formula	symmetry	functional	orientationally averaged effective hole mass (harmonic average) [m_0]
tetragonal Mg₄SiGe₃N₈	#81	PBEsol	0.609